formula & space group & system & theory & remark & substitution energy [eV] \\
\hline
In$_8$PAs$_7$ & #25 & Si substitutional on As (Si$_\text{As}$) (site 5 of 5), on 1 of 14 sublattice sites & LDA & doubtful: it includes the strain energy of another functional's geometry & 1.46 \\